Computed values

- an adlayer of atomic Pt on Si-terminated PtSi(011) (axes b < a < c), 1.58 nm² cell: rev-vdW-DF2 (remark: the surface itself rearranges; lies above a mixture of thinner and denser layers in rev-vdW-DF2; may be far too high, as forms that rebuild the surface were set aside) surface work function at 7.6 adsorbates/nm² 5.38 eV, average Bader charge per adsorbate at a coverage of 7.6 nm⁻² -0.57 e, surface work function at 10.1 adsorbates/nm² 5.36 eV, average Bader charge per adsorbate at a coverage of 10.1 nm⁻² -0.64 e
- the gas-phase reaction Sn(NEt2)2 → Sn(NHEt)(NEt2) + C2H4: transition-state theory on CCSD(T)//PBE0-D3(BJ) (remark: not checked against measurements) log10 of the first-order rate coefficient at the high-pressure limit, in s⁻¹, at 200 °C -14.8, log10 of the first-order rate coefficient at the high-pressure limit, in s⁻¹, at 300 °C -9.9, log10 of the first-order rate coefficient at the high-pressure limit, in s⁻¹, at 400 °C -6.4
- monoclinic ZrO2 (P2_1/c, monoclinic), Ge_Zr defect, total magnetic moment 0 μB for q = 0 and 1 μB for q = -1: r2SCAN meta-GGA (remark: one charge is never the lowest (negative U); this method missed its lab check) (−1/0) CTL above the VBM 3.24 eV, (−1/0) CTL below the CBM 0.91 eV
- hydroxylated monoclinic HfO2 (001) facet with 7.6 μ-OH groups per nm², C atom (in C6H18N3Sn; bonded to 3 H and N; C-N 1.48 Å; one of 5 alike) of the adsorbed product of the step O-H* + Sn(NMe2)4 → O-Sn(NMe2)3* + HNMe2, coverage = 0.95/nm2: PBEsol ΔSCF on r2SCAN+rVV10 geometries (remark: not checked against measurements; the product may have lower forms) C 1s CLS w.r.t. C coordinated to 3 H and 1 N in a free Sn(NMe2)4 molecule -0.82 eV
- amorphous SiO2 (low density), reaction Si-O + HF → Si-F + H-O of one molecule with one Si-O bond, TS for attack on Si with 4 O ligands, at one bond of length 1.61 Å selected for a low transition state, leaving O attached to 2 Si at 125° relative to the bond: r2SCAN+rVV10 (remark: the glass is a bond-switching model; the highest of 2 saddles) partial charge of the attacked silicon from Bader analysis 3.27 e, Bader charge of the leaving oxygen -1.56 e, net atomic charge of the molecule's F from Bader analysis -0.78 e, Bader effective charge of the H atom that undergoes transfer 0.69 e
- gaseous RuCl2(CO)3: ωB97X-D3(BJ) molecular dipole moment 5.61 D
- c-In2O3, (O_i–O_i) defect complex, charge 0, atom: O with 1 O at 1.49 Å and 3 In at 2.13 to 2.22 Å, bonded to the defect's own O: HSE06 ΔSCF on r2SCAN geometries (remark: such values missed their lab check) ΔE_B(O 1s) relative to the perfect crystal 2.23 eV
- CNCNC(a) → CNC(a) + CN(a) on the nickel (111) surface: harmonic transition-state theory on r2SCAN+rVV10//rev-vdW-DF2 (remark: the same calculation in rev-vdW-DF2 missed its lab check on barriers) log₁₀ of the forward rate constant k_f (s⁻¹) at 200 °C 6.9, log₁₀ of the forward rate constant k_f (s⁻¹) at 300 °C 8.1, log₁₀ of the forward rate constant k_f (s⁻¹) at 400 °C 8.9, lg(k_rev/s⁻¹) at 300 °C, site-normalised, unit coverages 4.9
- gas-phase dissociative electron attachment e⁻ + HfPh(OMe)3 → HfPh(OMe)2⁻ + OCH3: PBE0-D3(BJ)//ωB97X-D3(BJ) (remark: not checked against measurements) minimum energy thermochemically required for the reaction at 0 K 4.79 eV
- Si0.5Ge0.5(100)-(2×1), with one H on each dimer atom, etch step (*Ge)(*Si)SiF2 + HF(g) → (*Si)SiF3 + *GeH (HF breaking the Si-Ge back bond; once the site has reacted with 1 HF), at a site where one Si atom starts bonded to F at 1.60, F at 1.60, Si at 2.35, Ge at 2.38 Å, 1.22 nm² cell: ωB97M-V//r2SCAN+rVV10 (remark: r2SCAN+rVV10 missed its lab check on barriers; one random arrangement of the alloy) activation energy from the adsorbed state 1.59 eV, energy of the TS referenced to the separated reactants 1.42 eV, E_b,rev 2.55 eV, maximum energy climb along the reaction path, from any state to a later one 1.59 eV
- B at the Σ5 (210)[001] symmetric tilt grain boundary in fcc Ir, segregant areal density 1.21 nm^-2: DFT (PBEsol) (remark: the same calculation in r2SCAN missed its lab check) minimum segregation energy over all sites, relative to the most stable bulk Ir site (negative if bound) -1.90 eV
- Mo(110) (clean surface), reaction Mo(CO)6 → Mo(CO)5* + CO* at a full inhibitor layer of pyrrole (bound by pyrrole → C4H4N* + ½ H2; 4.6 per nm²), lateral cell area: 1.54 nm²: optB88-vdW//r2SCAN+rVV10 (remark: not checked against measurements; a structure isn't fully relaxed; from a constrained structure, not a true saddle) transition-state energy referenced to the reactants at infinite separation 3.30 eV, activation barrier from the adsorbed state 4.00 eV, E_TS(inhibited) − E_TS(uninhibited), each at its best site 7.61 eV
- a-In–Ga–Zn–O with cation ratio In:Ga:Zn = 1:1:4, O atom (bonded to 1 In, 1 Ga and 1 Zn; to 1 In, 1 Ga and 2 Zn without the defect; 2.10 Å from the defect) at an O vacancy holding one H (charge -1; as H on metal; the missing O was bonded to 1 In, 1 Ga and 2 Zn; nearest metals Zn at 1.6 Å, In at 1.6 Å, Zn at 2.1 Å, Zn at 2.4 Å and Ga at 2.9 Å): LAK on r2SCAN geometries (remark: such values missed their lab check; a learned potential made the glass; it may ionize in a larger cell; metals trap two of the electrons, and in HSE06 such forms are almost never as stable as charge +1) C_Q (e²qQ/h) of ¹⁷O 3.24 MHz
- HfO2 in the polar orthorhombic Pca2_1 structure with Y replacing 6.25% of the cations and O vacancies on 1.56% (compensating) and 1.56% (uncompensated) of the O sites, at zero stress, single quasirandom Hf30Y2O62 supercell without domain walls, tensor axes: 1 long axis, 3 along P (P = 0 in fluorite): r2SCAN meta-GGA (remark: not checked against measurements) d33 -2.0 pm/V, d31 -2.8 pm/V, d32 -1.7 pm/V, d15 -2.8 pm/V, d24 7.1 pm/V, d33,f (clamped film, along c) -3.33 pm/V
- the reaction Ru(EtCp)(dmpd)* → Ru(dmpd)* + (EtCp)* on Ru(0001) precovered with 0.6 dmpd per nm², 1.59 nm² cell, dmpd: 2,4-dimethylpentadienyl: harmonic transition-state theory on optB88-vdW//rev-vdW-DF2 (remark: the same calculation in rev-vdW-DF2 missed its lab check on clean surfaces' barriers; any barrier to entering the layer is left out; DFT didn't follow the whole path; the saddle is mainly another motion than the bond's breaking; may be too fast, as any rise to the separated fragments isn't counted) log10 of the reactive sticking coefficient at 300 °C, neglecting site blocking by the layer -3.0
- gaseous ReO(NH2), name: amidooxorhenium: ωB97M-V//ωB97X-D3(BJ) (remark: not checked against measurements) IP_vert 8.12 eV, IP_ad 8.08 eV, EA_vert 1.15 eV
- clean RuAl(110) surface after uptake of 4.0 Br atoms/nm², reaction HBr(g) → Br(surface) + 1/2 H2(g), lateral cell area of 1.00 nm²: rev-vdW-DF2//r2SCAN+rVV10 (remark: r2SCAN+rVV10 missed its lab check; r2SCAN+rVV10's magnetism here may be an artefact) avg. reaction energy, zero to current coverage -1.71 eV
- amorphous Al2O3 with 7.2 OH per nm², reaction Mo(CO)6 → Mo(CO)5* + CO at a full inhibitor layer of butanoic acid (bound by nPrCOOH + OH* → C4H7O2* + H2O; 4.5 per nm²), less one molecule per cell,, 1.11 nm² cell, gas at 10 Pa: transition-state theory on rev-vdW-DF2//r2SCAN+rVV10 (remark: not checked against measurements; an unconfirmed saddle; one patch of a glass that a learned potential made; the reference layer relaxed to a lower form; the slab has a lower form; with estimated vibrations) log k (base 10, k in s⁻¹) for the surface reaction from the adsorbed state at 250 °C -8.9
- dissociation of adsorbed AlBrCl into AlBr* and Cl* on Al-terminated Al3Ti(110): rev-vdW-DF2 aluminum-chlorine distance in the activated complex (bond being broken) 3.23 Å, absolute value of the transition-state imaginary frequency, frozen slab 67 cm^-1, net atomic Bader charges summed over the adsorbate in the transition state -1.01 e, change in forward activation energy on including zero-point energy -0.01 eV
- neutral K atom interacting with a neutral Xe atom in vacuum, energetically lowest electronic state obtained: scalar-relativistic r2SCAN E_HOMO at R = 1.2 Å -2.77 eV, E_HOMO at R = 1.3 Å -2.89 eV, E_HOMO at R = 1.4 Å -2.31 eV, E_HOMO at R = 1.5 Å -2.50 eV, E_HOMO at R = 1.6 Å -2.55 eV, E_HOMO at R = 1.8 Å -2.48 eV
- La,Ce-codoped m-Hf0.5Zr0.5O2 (P21/c), 6.25% La and 3.12% Ce per cation site, compensating V_O on 1.56% of O sites, 0 GPa, Zr15Hf14La2CeO63 quasirandom supercell, single configuration: DFT-LDA (remark: not checked against measurements) one third of the trace of the optical dielectric tensor 5.24
- GaN, layered hexagonal, buckling suppressed by constraint, cation-site dopants Mg (25%) and Nb (12.5%), 0 GPa, Ga30Mg12Nb6N48 quasirandom supercell, single configuration: r2SCAN meta-GGA (remark: not checked against measurements) cell length a 3.419 Å, cell parameter c 4.542 Å
- trimethyl(pyrrolidino)silane adsorbed on TiN(111), with a full layer of O in the places of the next N, and H on one O in three, coverage 1.08 per nm², intact: r2SCAN+rVV10 (remark: an idealized termination; at best metastable, as a reacted form is lower in r2SCAN+rVV10) total Bader charge summed over the adsorbate atoms, net of nuclear charge 0.04 e, ΔWF on adsorption 0.01 eV
- cubic rocksalt (B1) Al0.75Sc0.25N doped with hafnium on 18.8% of the cation sites, charge-balanced by vacancies on 6.25% of the cation sites, 0 GPa, Al24Sc12Hf9N48 quasirandom supercell, single configuration: r2SCAN meta-GGA (remark: the same calculation in HSE06 missed its lab check) calculated band gap (counting any defect levels) 1.18 eV